GaNb₃Ru₄ (space group R3̄m) | r²SCAN | states at the Fermi level per eV per atom of its element (Nb 4d): 0.78 | states at the Fermi level per eV per atom of its element (Ru 4d): 0.77 | states at the Fermi level per eV per atom of its element (Ga 4s): 0.042 | states at the Fermi level per eV per atom of its element (Ga 4p): 0.081